Simulation summary

Formula	Space group	Case	Functional	Remark	Result
orthorhombic TiW2N4	Pmma, orthorhombic	-	r2SCAN meta-GGA	-	formation energy from the elements -1.01 eV/atom
γ-TiCu	P4/nmm	(110) surface	r2SCAN meta-GGA	-	specific surface energy 2.01 J/m²
monoclinic NaSr5GeSe5	Pm, monoclinic	-	r2SCAN meta-GGA	-	formation energy from the elements -1.97 eV/atom
(101) monoclinic BiScO4 surface	P2/c, monoclinic	-	band alignment in G0W0 (on r2SCAN's bands)	about 1.3 eV less on a face of like energy	G₀W₀ ionisation potential (IP) 8.02 eV; one-shot GW electron affinity at the most stable facet 5.30 eV
AlSi3C3N	Pmn21	-	derived from a search for surface states (r2SCAN)	may differ on a face or cut of like energy	semilocal Eg(surface)/Eg(bulk) 100 %
BAs3N	P312	-	r2SCAN meta-GGA	-	atomic volume 22.8 Å3/atom
orthorhombic RuOsSi4	Cmce, orthorhombic	gap: HSE06, wavelength: 589, thickness: 500	r2SCAN with independent particles and HSE06's gap, where absorption reaches 1 per μm	by direct transitions alone, 0.74 eV above the indirect gap	photon energy at which the absorption coefficient reaches 1 μm⁻¹ 1.94 eV
NaMo2O5	P-1	(001) surface	r2SCAN meta-GGA	-	specific surface energy 0.38 J/m²
monoclinic Pt3GeO8	C2/m, monoclinic	-	r2SCAN meta-GGA	-	compression modulus 240 GPa
orthorhombic K3Au	Cmcm, orthorhombic	compare: mixture	RPBE	-	V0 (RPBE) 53.70 Å3/atom; RPBE formation energy -0.205 eV/atom
(0001) hexagonal LaIr3B2 surface	P6/mmm, hexagonal	-	r2SCAN+rVV10	-	specific surface energy 2.19 J/m²
half-Heusler HfPtGe	-	-	r2SCANh	-	formation energy from the elements -1.15 eV/atom
CsRh8Al6Te2	P4/mmm	-	r2SCAN meta-GGA	-	atomic volume 17.6 Å3/atom
pyrochlore Ca2Nb2O7	-	-	r2SCAN meta-GGA	-	compression modulus 155 GPa
Sr2CoNbO6	Fm-3m	-	r2SCAN meta-GGA	-	atomic volume 11.7 Å3/atom
(105) tetragonal SrAgAlGe2 surface	I-4m2, tetragonal	-	r2SCAN meta-GGA	-	specific surface energy 0.63 J/m²
Sc16Ni15	Pm	no spin	r2SCAN meta-GGA	-	atomic volume 16.7 Å3/atom
tetragonal Ac3BeN3	P4/mmm, tetragonal	-	r2SCAN meta-GGA	-	atomic volume 19.0 Å3/atom
rhombohedral LiAg3Ta4O12	R3c, rhombohedral	-	r2SCAN meta-GGA	-	net magnetic moment μ 0.00 μB per atom
(210) orthorhombic TiGe2O6 surface	Pbcn, orthorhombic	-	r2SCAN meta-GGA	-	specific surface energy 1.29 J/m²
(011) orthorhombic La5NiBi2 surface	Pnma, orthorhombic	-	r2SCAN meta-GGA	-	specific surface energy 0.67 J/m²
beta-MgMoO4	-	-	r2SCAN+U	-	density 3.81 g/cm3; ΔE vs. competing phases -45 meV/atom
TaIr7	P-6m2	-	r2SCAN meta-GGA	-	density 21.81 g/cm3; ΔE vs. competing phases 30 meV/atom; cohesive energy (E_coh) 7.57 eV/atom; DOS at EF 0.62 per eV per atom
rhombohedral Ba6Sb2Te3	R-3c, rhombohedral	-	r2SCAN+rVV10	-	density 5.10 g/cm3; ΔE vs. competing phases 185 meV/atom; cohesive energy (E_coh) 4.00 eV/atom
rhombohedral Y2SiS	R-3m, rhombohedral	-	r2SCAN+rVV10	-	net magnetic moment μ 0.00 μB per atom
orthorhombic B2AsP	Pna2_1, orthorhombic	-	r2SCAN meta-GGA	-	density 4.19 g/cm3; ΔE vs. competing phases 30 meV/atom; cohesive energy (E_coh) 4.92 eV/atom
rhombohedral Zr2Ta4Ni6Al	R-3m, rhombohedral	-	r2SCAN meta-GGA	-	compression modulus 196 GPa
La2TiVO6	P21/c	-	r2SCAN meta-GGA	-	density 6.42 g/cm3; ΔE vs. competing phases 21 meV/atom; cohesive energy (E_coh) 6.86 eV/atom; DOS at EF 0.34 per eV per atom
hexagonal Nb3S4	P6_3/m, hexagonal	He_i	r2SCAN meta-GGA	-	Eb of one added He atom -0.02 eV; change in cell volume induced by one extra helium atom -0.9 Å³; total magnetic moment of the cell with one extra He atom relative to the pristine cell 0.00 μ_B
hexagonal NaNi2SbTe2	P6_3/mmc, hexagonal	-	r2SCAN meta-GGA	-	compression modulus 55 GPa
RbGaF3	P4/nmm	-	HSE06 hybrid DFT	-	calculated smallest direct band-gap energy Eg,dir 5.35 eV
Rb4Cu8ScGa11O24	P2/m	-	HSE06 hybrid DFT	-	calculated Eg 2.64 eV